{"formula": "HfZrO4", "sg": "Pc", "case": "Sc on Hf's site next to Ta on Hf's site, an ordered alloy, in its lowest form at each charge", "xc": "DFT-HSE06", "remark": "the supercell may bias an open shell's anisotropy; not checked against measurements", "change in defect formation energy at -1.5% volumetric strain under hydrostatic deformation, charge state -1, Fermi level at the VBM [meV]": -16, "change in defect formation energy at +1.5% volumetric strain under hydrostatic deformation, charge state -1, Fermi level at the VBM [meV]": 17, "formation enthalpy change of the defect in charge state -1 with -2% equibiaxial strain in the (001) plane, Fermi energy at the valence-band edge [meV]": -101, "formation enthalpy change of the defect in charge state -1 with +2% equibiaxial strain in the (001) plane, Fermi energy at the valence-band edge [meV]": 46, "formation energy change ΔE_form at the VBM for defect charge -1 (uniaxial stress ∥ [100], -1% strain) [meV]": -43, "formation energy change ΔE_form at the VBM for defect charge -1 (uniaxial stress ∥ [100], +1% strain) [meV]": 36}
{"formula": "monoclinic gallium oxide", "case": "Ga-site Ge neighboring Ga-site Be, energetically preferred configuration in each charge state", "xc": "DFT-HSE06", "remark": "the supercell may bias an open shell's anisotropy; not checked against measurements", "change in defect formation energy at -1.5% volumetric strain under hydrostatic deformation, charge state +1, Fermi level at the VBM [meV]": -133, "change in defect formation energy at +1.5% volumetric strain under hydrostatic deformation, charge state +1, Fermi level at the VBM [meV]": 124, "formation enthalpy change of the defect in charge state +1 with -2% equibiaxial strain in the (001) plane, Fermi energy at the valence-band edge [meV]": -301, "formation enthalpy change of the defect in charge state +1 with +2% equibiaxial strain in the (001) plane, Fermi energy at the valence-band edge [meV]": 371, "formation energy change ΔE_form at the VBM for defect charge +1 (uniaxial stress ∥ [100], -1% strain) [meV]": -23, "formation energy change ΔE_form at the VBM for defect charge +1 (uniaxial stress ∥ [100], +1% strain) [meV]": 23}
{"formula": "magnesium oxide (MgO)", "case": "O-site vacancy neighboring Mg-site Ti, energetically preferred configuration in each charge state", "xc": "DFT-HSE06", "remark": "the supercell may bias an open shell's anisotropy; not checked against measurements", "change in defect formation energy at -1.5% volumetric strain under hydrostatic deformation, charge state -1, Fermi level at the VBM [meV]": 128, "change in defect formation energy at +1.5% volumetric strain under hydrostatic deformation, charge state -1, Fermi level at the VBM [meV]": -129, "strain-induced change in formation energy of the defect in charge state -1 with the Fermi level at the valence band maximum, most favourable orientation, (001) biaxial strain of -2% [meV]": 113, "strain-induced change in formation energy of the defect in charge state -1 with the Fermi level at the valence band maximum, most favourable orientation, (001) biaxial strain of +2% [meV]": -386, "ΔE_form (-1% strain, uniaxial stress ∥ [110], q = -1, E_F at VBM, most stable orientation) [meV]": 8, "ΔE_form (+1% strain, uniaxial stress ∥ [110], q = -1, E_F at VBM, most stable orientation) [meV]": -131}
{"formula": "cubic scandium oxide", "case": "O-site vacancy neighboring O-site N, energetically preferred configuration in each charge state", "xc": "DFT-HSE06", "remark": "not checked against measurements", "change in defect formation energy at -1.5% volumetric strain under hydrostatic deformation, charge state -1, Fermi level at the VBM [meV]": 53, "change in defect formation energy at +1.5% volumetric strain under hydrostatic deformation, charge state -1, Fermi level at the VBM [meV]": -58, "strain-induced change in formation energy of the defect in charge state -1 with the Fermi level at the valence band maximum, most favourable orientation, (001) biaxial strain of -2% [meV]": -25, "strain-induced change in formation energy of the defect in charge state -1 with the Fermi level at the valence band maximum, most favourable orientation, (001) biaxial strain of +2% [meV]": -211, "ΔE_form (-1% strain, uniaxial stress ∥ [110], q = -1, E_F at VBM, most stable orientation) [meV]": -8, "ΔE_form (+1% strain, uniaxial stress ∥ [110], q = -1, E_F at VBM, most stable orientation) [meV]": -47}
{"formula": "zinc-blende GaP", "sg": "F-43m", "case": "Pt on Ga's site, in its lowest form at each charge", "xc": "DFT-HSE06", "remark": "the spin is unsure; not checked against measurements", "change in defect formation energy at -1.5% volumetric strain under hydrostatic deformation, charge state +1, Fermi level at the VBM [meV]": -16, "change in defect formation energy at +1.5% volumetric strain under hydrostatic deformation, charge state +1, Fermi level at the VBM [meV]": 16, "strain-induced change in formation energy of the defect in charge state +1 with the Fermi level at the valence band maximum, most favourable orientation, (001) biaxial strain of -2% [meV]": -232, "strain-induced change in formation energy of the defect in charge state +1 with the Fermi level at the valence band maximum, most favourable orientation, (001) biaxial strain of +2% [meV]": 27, "ΔE_form (-1% strain, uniaxial stress ∥ [110], q = +1, E_F at VBM, most stable orientation) [meV]": -13}
{"formula": "quartz-type germanium dioxide", "case": "Ge-site Mg, energetically preferred configuration in each charge state", "xc": "DFT-HSE06", "remark": "not checked against measurements", "change in defect formation energy at -1.5% volumetric strain under hydrostatic deformation, charge state -2, Fermi level at the VBM [meV]": 32, "change in defect formation energy at +1.5% volumetric strain under hydrostatic deformation, charge state -2, Fermi level at the VBM [meV]": -39, "formation enthalpy change of the defect in charge state -2 with -2% equibiaxial strain in the (001) plane, Fermi energy at the valence-band edge [meV]": 38, "formation enthalpy change of the defect in charge state -2 with +2% equibiaxial strain in the (001) plane, Fermi energy at the valence-band edge [meV]": -123, "ΔE_form (-1% strain, uniaxial stress ∥ [100], q = -2, E_F at VBM, most stable orientation) [meV]": 0, "ΔE_form (+1% strain, uniaxial stress ∥ [100], q = -2, E_F at VBM, most stable orientation) [meV]": -33}
{"formula": "wurtzite GaN", "sg": "P63mc", "case": "F on N's site next to Mn on Ga's site, in its lowest form at each charge", "xc": "DFT-HSE06", "remark": "not checked against measurements", "change in defect formation energy at -1.5% volumetric strain under hydrostatic deformation, charge state +1, Fermi level at the VBM [meV]": 160, "change in defect formation energy at +1.5% volumetric strain under hydrostatic deformation, charge state +1, Fermi level at the VBM [meV]": -160, "formation enthalpy change of the defect in charge state +1 with -2% equibiaxial strain in the (001) plane, Fermi energy at the valence-band edge [meV]": 374, "formation enthalpy change of the defect in charge state +1 with +2% equibiaxial strain in the (001) plane, Fermi energy at the valence-band edge [meV]": -283, "ΔE_form (-1% strain, uniaxial stress ∥ [100], q = +1, E_F at VBM, most stable orientation) [meV]": 99, "ΔE_form (+1% strain, uniaxial stress ∥ [100], q = +1, E_F at VBM, most stable orientation) [meV]": -41}
{"formula": "hexagonal lanthanum oxide", "case": "La-site Zr neighboring O-site F, energetically preferred configuration in each charge state", "xc": "DFT-HSE06", "remark": "not checked against measurements", "change in defect formation energy at -1.5% volumetric strain under hydrostatic deformation, charge state +2, Fermi level at the VBM [meV]": -24, "change in defect formation energy at +1.5% volumetric strain under hydrostatic deformation, charge state +2, Fermi level at the VBM [meV]": 5, "formation enthalpy change of the defect in charge state +2 with -2% equibiaxial strain in the (001) plane, Fermi energy at the valence-band edge [meV]": -98, "formation enthalpy change of the defect in charge state +2 with +2% equibiaxial strain in the (001) plane, Fermi energy at the valence-band edge [meV]": 241, "ΔE_form (-1% strain, uniaxial stress ∥ [100], q = +2, E_F at VBM, most stable orientation) [meV]": 29, "ΔE_form (+1% strain, uniaxial stress ∥ [100], q = +2, E_F at VBM, most stable orientation) [meV]": 4}
{"formula": "hafnium oxide (HfO2)", "sg": "Pca21, no. 29", "case": "Hf-site Ta neighboring Hf-site Si, energetically preferred configuration in each charge state", "xc": "DFT-HSE06", "remark": "the supercell may bias an open shell's anisotropy; not checked against measurements", "change in defect formation energy at -1.5% volumetric strain under hydrostatic deformation, charge state -2, Fermi level at the VBM [meV]": 124, "change in defect formation energy at +1.5% volumetric strain under hydrostatic deformation, charge state -2, Fermi level at the VBM [meV]": -128, "formation enthalpy change of the defect in charge state -2 with -2% equibiaxial strain in the (001) plane, Fermi energy at the valence-band edge [meV]": 223, "formation enthalpy change of the defect in charge state -2 with +2% equibiaxial strain in the (001) plane, Fermi energy at the valence-band edge [meV]": -378, "formation energy change ΔE_form at the VBM for defect charge -2 (uniaxial stress ∥ [100], -1% strain) [meV]": -1, "formation energy change ΔE_form at the VBM for defect charge -2 (uniaxial stress ∥ [100], +1% strain) [meV]": -30}
{"formula": "4H-silicon carbide", "case": "C-site O neighboring Si-site Ga, energetically preferred configuration in each charge state", "xc": "DFT-HSE06", "remark": "not checked against measurements", "formation energy change ΔE_form of the defect in charge state 0 for a -1.5% hydrostatic change in cell volume [meV]": 107, "formation energy change ΔE_form of the defect in charge state 0 for a +1.5% hydrostatic change in cell volume [meV]": -111, "change in defect formation energy at +2% biaxial strain in the (001) plane for charge state 0 [meV]": -346, "strain-induced shift in formation energy for the lowest-energy defect orientation, uniaxial stress along [100], -1% strain, q = 0 [meV]": 20, "strain-induced shift in formation energy for the lowest-energy defect orientation, uniaxial stress along [100], +1% strain, q = 0 [meV]": -113}
{"formula": "zinc-blende GaAs", "sg": "F-43m", "case": "As on Ga's site next to B on Ga's site, in its lowest form at each charge", "xc": "DFT-HSE06", "change in defect formation energy at -1.5% volumetric strain under hydrostatic deformation, charge state +2, Fermi level at the VBM [meV]": -110, "change in defect formation energy at +1.5% volumetric strain under hydrostatic deformation, charge state +2, Fermi level at the VBM [meV]": 104, "strain-induced change in formation energy of the defect in charge state +2 with the Fermi level at the valence band maximum, most favourable orientation, (001) biaxial strain of -2% [meV]": -22, "strain-induced change in formation energy of the defect in charge state +2 with the Fermi level at the valence band maximum, most favourable orientation, (001) biaxial strain of +2% [meV]": 426, "ΔE_form (-1% strain, uniaxial stress ∥ [110], q = +2, E_F at VBM, most stable orientation) [meV]": 74, "ΔE_form (+1% strain, uniaxial stress ∥ [110], q = +2, E_F at VBM, most stable orientation) [meV]": 104}
{"formula": "germanium (Ge)", "case": "Bi substitutional neighboring a Bi substitutional, energetically preferred configuration in each charge state", "xc": "DFT-HSE06", "formation energy change ΔE_form of the defect in charge state 0 for a -1.5% hydrostatic change in cell volume [meV]": 213, "formation energy change ΔE_form of the defect in charge state 0 for a +1.5% hydrostatic change in cell volume [meV]": -209, "change in defect formation energy at -2% biaxial strain in the (001) plane, most favorable orientation, charge state 0 [meV]": 352, "change in defect formation energy at +2% biaxial strain in the (001) plane, most favorable orientation, charge state 0 [meV]": -382, "strain-induced shift in formation energy for the lowest-energy defect orientation, uniaxial stress along [110], -1% strain, q = 0 [meV]": 76, "strain-induced shift in formation energy for the lowest-energy defect orientation, uniaxial stress along [110], +1% strain, q = 0 [meV]": -104}